DFT results

compound & space group & case & functional & remark & result \\
\hline
N2O5S2F4 & P1 & - & r2SCAN+rVV10 & - & ρ_calc 2.24 g cm⁻³; E_hull (compound itself excluded from the hull) 50 meV/atom; atomization energy per atom 3.85 eV/atom \\
Zn4PSeSCl & I-4 & (100) facet & r2SCAN meta-GGA & perhaps lowered by a distortion & surface energy σ 0.7 J/m2 \\
Ti3CsO6 & C2/m & - & r2SCAN meta-GGA & - & volume 15 Å³ per atom \\
RuSn2Te2 & P21 & - & r2SCAN+rVV10 & - & magnetization M 0.0 μB per atom \\
Nb12KC8Se8 & P3m1 & (0001) facet & r2SCAN meta-GGA & - & surface energy σ 0.2 J/m2 \\
CaNiFeO9P2 & Pnma & - & r2SCAN+U & - & ρ_calc 3.64 g cm⁻³; E_hull (compound itself excluded from the hull) 45 meV/atom \\
Be8Hf9N18 & Cm & (001) surface & r2SCAN meta-GGA & - & surface energy σ 1.5 J/m2 \\
Rb13LiAg7Tb7Cl42 & R3 & - & r2SCAN+rVV10 & - & formation energy per atom -2.2 eV/atom \\
AlErO3 perovskite & - & - & r2SCAN0 & - & ρ_calc 8.19 g cm⁻³; E_hull (compound itself excluded from the hull) -8 meV/atom \\
Ni2La2Se & R-3m & - & r2SCAN meta-GGA & - & volume 23 Å³ per atom \\
KAsF6 & R-3 & - & r2SCAN meta-GGA & - & K_0 21 GPa \\
Mg2Cu & P6222 & - & RPBE & - & E_ad of H using RPBE -0.20 eV \\